compound & system & functional & remark & result \\
\hline
wurtzite GaN & substitutional antimony impurity at the nitrogen site, charge 0, atom: Ga with 3 N at 1.94 Å and 1 Sb at 2.37 Å, 2.4 Å from the defect & r2SCAN & - & Ga Bader charge q (ground state) 1.32 e; shift in the QTAIM atomic charge of Ga from its value in the defect-free crystal -0.29 e \\
a-Ta2O5 with a surface OH coverage of 4.7 per nm² & tricarbonyl(trimethylenemethane)ruthenium adsorbed on a full inhibitor layer of aniline (bound by aniline + OH* → C6H6N* + H2O; 3.9 per nm²), 1.27 nm² supercell & transition-state theory on ωB97M-V//r2SCAN+rVV10 & not checked against measurements; one patch of a glass that a learned potential made; the slab has a lower form; with estimated vibrations & log10 k_des (k_des in s⁻¹) for desorption of the intact molecule at 150 °C 11.4; log10 k_des (k_des in s⁻¹) for desorption of the intact molecule at 250 °C 12.6 \\